First-principles data

OsPS (P2₁/c, #14) by r²SCAN => ρ_calc 9.12 g/cm3, decomposition energy (negative if stable) -91 meV per atom, cohesive energy 5.46 eV/atom; vs expt.: density = 9.24 g/cm³ (arsenopyrite type, 298 K, X-ray density)
zinc blende boron phosphide (F4̄3m, #216) by r²SCAN => ρ_calc 2.97 g/cm3, decomposition energy (negative if stable) -294 meV per atom, cohesive energy 5.27 eV/atom; vs expt.: density = 2.9 g/cm³ (sphalerite, low-temperature form), cohesive energy = 5.04 eV per atom (heats of formation)
MgP (F4̄3m, #216) by r²SCAN => ρ_calc 1.81 g/cm3
CdCs₂Ge₄ (Imm2, #44) by r²SCAN+rVV10 => ρ_calc 4.06 g/cm3, cohesive energy 2.89 eV/atom
IrLaCaI (P3̄m1, #164) by r²SCAN+rVV10 => ρ_calc 6.93 g/cm3, decomposition energy (negative if stable) 103 meV per atom, cohesive energy 4.86 eV/atom, electronic density of states at the Fermi level N(EF) 0.21 per eV per atom
LiCuS (Cmcm) by r²SCAN+rVV10 => ρ_calc 3.73 g/cm3, decomposition energy (negative if stable) 135 meV per atom, cohesive energy 3.67 eV/atom
Sn₂PdNiMg (P3m1, #156) by r²SCAN => ρ_calc 7.65 g/cm3, decomposition energy (negative if stable) 46 meV per atom, cohesive energy 3.77 eV/atom, electronic density of states at the Fermi level N(EF) 0.21 per eV per atom
Zn₁₂Cd (I4/mmm, #139) by r²SCAN => ρ_calc 7.49 g/cm3, decomposition energy (negative if stable) 68 meV per atom, cohesive energy 1.37 eV/atom, electronic density of states at the Fermi level N(EF) 0.29 per eV per atom
Ba₃AsBr₃ (Pmmm, #47) by r²SCAN+rVV10 => ρ_calc 4.20 g/cm3, cohesive energy 4.16 eV/atom
NiZrHf (Fmmm, #69) by r²SCAN => ρ_calc 10.10 g/cm3, decomposition energy (negative if stable) 19 meV per atom, cohesive energy 5.88 eV/atom, electronic density of states at the Fermi level N(EF) 0.76 per eV per atom
WScO₃F₃ (R3, #146) by r²SCAN => ρ_calc 4.62 g/cm3, decomposition energy (negative if stable) 46 meV per atom, cohesive energy 6.13 eV/atom
KLi2LaSb2 (P-3m1) by r²SCAN+rVV10 => ρ_calc 4.20 g/cm3, cohesive energy 3.31 eV/atom
CeCo2B6 (Immm) by PBE => ρ_calc 6.62 g/cm3, decomposition energy (negative if stable) 31 meV per atom, cohesive energy 6.27 eV/atom, electronic density of states at the Fermi level N(EF) 0.75 per eV per atom
CdCaSb₂ (P4/nmm, #129) by r²SCAN+rVV10 => ρ_calc 6.06 g/cm3, decomposition energy (negative if stable) 21 meV per atom, cohesive energy 2.90 eV/atom, electronic density of states at the Fermi level N(EF) 0.19 per eV per atom
AuAgBr₂ (C2, #5) by r²SCAN => ρ_calc 6.61 g/cm3, decomposition energy (negative if stable) 36 meV per atom, cohesive energy 2.52 eV/atom
MoNbN (P4/nmm, #129) by r²SCAN => ρ_calc 9.05 g/cm3, decomposition energy (negative if stable) -5 meV per atom, cohesive energy 6.51 eV/atom, electronic density of states at the Fermi level N(EF) 0.27 per eV per atom
SnCs₂P₂ (Ibam, #72) by r²SCAN+rVV10 => ρ_calc 4.05 g/cm3, decomposition energy (negative if stable) 9 meV per atom, cohesive energy 2.95 eV/atom
InSc (P4/mmm, #123) by r²SCAN => ρ_calc 5.96 g/cm3, decomposition energy (negative if stable) -62 meV per atom, cohesive energy 3.77 eV/atom, electronic density of states at the Fermi level N(EF) 0.54 per eV per atom
MgTi3N4 (Pm-3m) by r²SCAN => ρ_calc 4.90 g/cm3, cohesive energy 6.13 eV/atom, electronic density of states at the Fermi level N(EF) 0.241 per eV per atom
ZnIBr (I2₁2₁2₁, #24) by r²SCAN+rVV10 => ρ_calc 4.59 g/cm3, decomposition energy (negative if stable) 7 meV per atom, cohesive energy 2.37 eV/atom
Cd₂Sr₂As₃ (C2/m, #12) by r²SCAN+rVV10 => ρ_calc 5.69 g/cm3, decomposition energy (negative if stable) 2 meV per atom, cohesive energy 3.18 eV/atom
Rb2Li4Zn2Te7 (P2/m) by r²SCAN+rVV10 => ρ_calc 4.54 g/cm3, decomposition energy (negative if stable) 47 meV per atom, cohesive energy 2.80 eV/atom
NiTe₂ (nickel ditelluride) (Pa3̄, #205) by PBEsol => ρ_calc 8.32 g/cm3, electronic density of states at the Fermi level N(EF) 0.37 per eV per atom; vs expt.: NiTe2 (melonite, P-3m1): density = 7.575 g/cm³ (X-ray density)
LiBeBO3 (P63/m) by r²SCAN => ρ_calc 2.45 g/cm3, cohesive energy 5.98 eV/atom